formula, system, functional, shortest bond from adsorbate H to surface Co [Å]
atomic H adsorbed on Co/Si-terminated CoSi(100) precovered with 10.2 H per nm², 1.56 nm² cell, rev-vdW-DF2, 1.48